{"compound": "Ir₄ScYB₄", "space_group": "#22", "method": "DFT-r2SCAN", "shear modulus [GPa]": 53, "Young's modulus [GPa]": 146}
{"compound": "InAu₄Gd", "space_group": "#216", "method": "DFT-PBE", "largest atomic moment [μB]": 6.91, "magnetisation [T]": 0.65, "size of the spin polarisation at Fermi level [%]": 35, "lead of parallel spins over the best other order [meV per magnetic atom]": 2}
{"compound": "Cs3Ni2F10", "space_group": "Pmmm", "method": "r²SCAN+U", "energy of formation [eV per atom]": -2.29}
{"compound": "BiTlO₂", "space_group": "#26", "method": "r²SCAN+rVV10", "energy of formation [eV per atom]": -1.03}
{"compound": "NbBS", "space_group": "#164", "method": "r²SCAN+rVV10", "volume [Å³ per atom]": 14.1}
{"compound": "TaPaRb₂Se₆", "space_group": "#225", "method": "DFT-HSE06", "calculated band gap [eV]": 0.34}
{"compound": "silver monochloride", "space_group": "#160", "method": "DFT-r2SCAN", "energy of formation [eV per atom]": -0.60, "measured": "AgCl (chlorargyrite, Fm-3m): formation enthalpy = -127.1 kJ/mol (298.15 K)"}
{"compound": "Ir₃GaSe₅", "space_group": "#31", "method": "r²SCAN+rVV10", "volume [Å³ per atom]": 18.6}